DFT results

MgHfO₃ (space group #148) by r2SCAN => compression modulus 161 GPa
AgNi₂N₄F₅ (space group #139) by r2SCAN+rVV10 => calculated minimum vertical gap of the isolated monolayer minus its band gap 0.00 eV, monolayer ionization potential 5.41 eV, work function difference ΔΦ between the two faces of a free-standing layer 0.00 eV, calculated band gap increase from bulk to freestanding monolayer 0.43 eV, areal magnetization of an isolated monolayer 0 μB per nm²
Cs2Ag2PaTe4 (space group C222) by r2SCAN+rVV10 => shear modulus G 11 GPa, Young's modulus (Y) 28 GPa
Sr₇Ta₄V₂O₂₁ (space group #1) by r2SCAN => ρ_calc 6.76 g/cm3, energy relative to competing phases 21 meV per atom, atomisation energy per atom 6.57 eV atom⁻¹
ZnB4Sb3 (space group P1) by r2SCAN+rVV10 => E_f 0.05 eV atom⁻¹
Sc₅C₂ (space group #12) by r2SCAN => magnetization M 0.00 Bohr magnetons per atom
Ti2Co2NiCuInGa (space group Pmm2) by r2SCAN => shear modulus G 78 GPa, Young's modulus (Y) 202 GPa
Lu₃Fe₆Ge₂SiC₃ (space group #63) by r2SCAN => cell volume per atom 13.4 Å³/atom